InSb (P42/mnm), (101) surface plane, 12.0 Å thick film | PBEsol | surface energy: 0.39 J/m²
In3GaAs4 (P3m1), (11-20) surface, 8.4 Å film | r2SCAN+D4 | surface energy: 0.58 J/m²
K2NaCdF6 (I4/m), (100) surface plane, 9.0 Å thick film | HSE06 (remark: doubtful: it includes the strain energy of another functional's geometry) | surface energy: 0.33 J/m²
Fr2Se3 (Cmc21), (110) surface plane, 19.5 Å thick film | r2SCAN+D3(BJ) | surface energy: 0.22 J/m²
Lu2O3 (R-3c), (0001) surface plane, 7.4 Å thick film | PBEsol | surface energy: 1.65 J/m²
Sr2Ca (I4/mmm), (110) surface plane, 5.8 Å thick film | HSE06 (remark: doubtful: it includes the strain energy of another functional's geometry) | surface energy: 0.36 J/m²
Fr2Ni3S4 (Fmmm), (110) surface plane, 7.6 Å thick film | r2SCAN | surface energy: 0.76 J/m²
BaCu2Se2 (P-3m1), (11-20) surface plane, 6.3 Å thick film | HSE06 | surface energy: 0.28 J/m²
BaAg2GaSn (P4/nmm), (100) surface plane, 11.8 Å thick film | HSE06 (remark: doubtful: it includes the strain energy of another functional's geometry) | surface energy: 0.69 J/m²
ScNiGa2 (Cmcm), (001) surface plane, 9.6 Å thick film | vdW-DF2 (remark: doubtful: it includes the strain energy of another functional's geometry) | surface energy: 1.14 J/m²
Rb2KAt3 (P-3m1), (11-20) surface plane, 5.2 Å thick film | rev-vdW-DF2 (remark: doubtful: it includes the strain energy of another functional's geometry) | surface energy: 0.20 J/m²
YRuSi (P4/nmm), (100) surface plane, 14.6 Å thick film | PBEsol | surface energy: 1.88 J/m²
MgLaIrGe2 (I-4m2), (100) surface plane, 6.2 Å thick film | SevenNet-0 (machine-learned potential) | surface energy: 0.88 J/m²
avogadrite (KBF4) (Pnma), (100) surface, 13.0 Å film | HISS (remark: doubtful: it includes the strain energy of another functional's geometry) | surface energy: 0.21 J/m²
In2Al3Sb5 (Imm2), (100) surface plane, 8.9 Å thick film | r2SCAN | surface energy: 0.55 J/m²
CaRh2GaSi (I4mm), (100) surface plane, 4.1 Å thick film | r2SCAN | surface energy: 1.67 J/m²
GaB2P2Sb (P3m1), (11-20) surface, 5.4 Å film | PBEsol | surface energy: 0.94 J/m²
BeZnTe2 (Pmc21), (010) surface, 7.1 Å film | HSE06 | surface energy: 0.30 J/m²
Sc2Se3 (P21/m), (100) surface plane, 13.0 Å thick film | HISS (remark: doubtful: it includes the strain energy of another functional's geometry) | surface energy: 0.69 J/m²
Pb3SnSe2Te2 (Cm), (010) surface plane, 4.4 Å thick film | r2SCAN | surface energy: 0.19 J/m²
Ta2NbC3 (P-3m1), (10-10) surface plane, 5.4 Å thick film | PBEsol | surface energy: 3.67 J/m²
Hf2Ni4ZnGa (P-3m1), (10-10) surface plane, 10.5 Å thick film | r2SCAN+rVV10 | surface energy: 2.84 J/m²
Sc3GeTe2 (Fddd), (001) surface, 12.0 Å film | HISS (remark: doubtful: it includes the strain energy of another functional's geometry) | surface energy: 1.46 J/m²
Li2O (P42/mnm), (101) surface plane, 10.0 Å thick film | sX-LDA (remark: doubtful: it includes the strain energy of another functional's geometry) | surface energy: 1.03 J/m²